Computed values

PET-MAD-S 1.6 (machine-learned potential) run on InGaAl6As6BiSb (Cm) finished: vt (polycrystal) = 2.672 km s⁻¹, ΘD (elastic) = 300.9 K
GGA-PBEsol run on Ta2Ru (Cmcm) finished: DOS near EF (about ±0.4 eV) = 0.784 states/eV per atom
HISS run on Hf2Zr2NbS10 (P3m1), substitutional I impurity at the S site (site 4 of 10), 1 in 30 finished: DOS near EF (about ±0.4 eV) = 0.234 states/eV per atom
OFR2 run on TaNb2Mo13 (P4/mmm) (remark: doubtful) finished: DOS near EF (about ±0.4 eV) = 0.485 states/eV per atom
r²SCAN run on VPtGa (I4mm), neutral Pt-on-Ga antisite defect, 27-atom cell, from the pure elements finished: energy of formation = -0.62 eV
r²SCAN run on Y4N2SSe2 (C2/m) finished: Se–neighbour distance averaged over the 6 closest atoms = 3.057 angstrom
HSE run on Ni4Zn, (110)-cut slab, about 12 Å thick ({210} on the underlying cubic axes), with Co for the outermost Ni finished: theoretical Eg = 0.00 eV
r²SCAN run on Ag4TaNb3O12 (Im-3m) finished: formation energy from the elements = -2.09 eV/atom
GGA-PBEsol run on W3Fe4Ga (Pmmm) (remark: doubtful) finished: DOS near EF (about ±0.4 eV) = 0.847 states/eV per atom, spin polarization near the Fermi level = 37.21 %, G_VRH = 84.99 GPa, VRH Young's modulus = 229.3 GPa, highest phonon frequency at q = 0 for the cell used in the calculation = 277.1 cm-1, maximum spin magnetic moment on a single atom = 1.799 μ_B
v2-sregTM run on Ca2GeO4 (Fddd), substitutional B impurity at the Ge site, 1 in 4 finished: total spin magnetic moment of the cell = 1 μ_B, maximum spin magnetic moment on a single atom = 0.197 μ_B
GGA-PBEsol run on LaFeSi2 (P2_1/m), neutral Fe-on-Si antisite defect (3-fold site), 32-atom cell, from the pure elements finished: energy of formation = 2.11 eV
GGA-PBEsol run on SrCuMnSe3 (Cmcm) finished: net spin moment = 0.67 μB per atom
GGA-PBEsol run on Lu8O8H5F3 (R3m) finished: harmonic average of the effective mass of holes over crystal directions = 2.184 m₀, G_VRH = 62.02 GPa, VRH Young's modulus = 161.5 GPa, highest phonon frequency at q = 0 for the cell used in the calculation = 1092 cm-1, ΔE_mix vs. R-3m LuOF and R-3m LuOH = 12.31 meV atom⁻¹, Poisson's ratio νH in the Hill approximation = 0.302
LDA run on TiNb7Al4C4 (P3m1) finished: formation energy from the elements = -0.62 eV/atom
GGA-PBEsol run on KH3Cu2P2O8F2 (C2/m), neutral H vacancy (2-fold site), 36-atom cell finished: total spin magnetic moment of the cell = 3 μ_B, maximum spin magnetic moment on a single atom = 0.475 μ_B
GGA-PBEsol run on NiAu2Ag3Pd6In3 (Cm) finished: net spin moment = 0.02 μB per atom
r²SCAN run on Y2V2O7 (C2/m) finished: net spin moment = 0.18 μB per atom
HSE run on In5GaP4Sb2 (Pm), substitutional Al impurity at the In site (site 1 of 5), 1 in 10 (remark: doubtful: it includes the strain energy of another functional's geometry) finished: energy of substitution = -0.49 eV
optB88-vdW run on Mg8Ag2In (Imm2), substitutional Sn impurity at the In site, 1 in 4 finished: DOS near EF (about ±0.4 eV) = 0.337 states/eV per atom
MACE-MPA-0+D3(BJ) (machine-learned potential) run on Sn3PtS8 (R-3m), 2D sheet, 1 layer finished: formation energy from the elements = -0.43 eV/atom
GGA-PBEsol run on ScAuOSe (P21), neutral Au vacancy (2-fold site), 32-atom cell, from the pure elements finished: energy of formation = 0.54 eV
r²SCAN run on Ba3W2O9 (R-3c), substitutional Te impurity at the W site, 1 in 4 (remark: doubtful) finished: energy of substitution = 5.24 eV
MN12-SX run on Sc2VAlO6 (R3) finished: theoretical energy gap between occupied and unoccupied states = 3.468 eV, maximum spin magnetic moment on a single atom = 1.838 μ_B
HSEsol run on CuPtSb (F-43m), (110) facet, 10.7 Å film finished: DOS near EF (about ±0.2 eV) = 0.398 states/eV per atom
r²SCAN+SOC run on Sc3InAl2N6 (Pmmm) finished: theoretical largest energy gap near the Fermi level = 1.187 eV, theoretical energy gap between occupied and unoccupied states = 1.187 eV
CAM-B3LYP run on ScGaAlN3 (P6_3mc) finished: theoretical largest energy gap near the Fermi level = 7.263 eV, theoretical energy gap between occupied and unoccupied states = 7.263 eV
r²SCAN+rVV10 run on Sr3Cr2O8 (R-3m), neutral O vacancy (2-fold site), 26-atom cell, from the pure elements (remark: doubtful: it includes the strain energy of another functional's geometry) finished: energy of formation = 4.55 eV
r²SCAN+SOC run on Zr6AlO (R-3), (11-20) facet, 4.2 Å film finished: work function φ = 3.52 eV
r²SCAN run on Nb4WC2N3 (P3m1) finished: formation energy from the elements = -0.75 eV/atom
GGA-PBEsol run on WB (C2/c) finished: DOS near EF (about ±0.4 eV) = 0.375 states/eV per atom
HSE run on CaAuAs (P-6m2), (11-20) facet, 19.5 Å film (remark: doubtful: it includes the strain energy of another functional's geometry) finished: γ_surf = 0.80 J m-2
GGA-PBEsol run on InGa2AlO6 (C2/c) finished: volume = 11.0 Å³/atom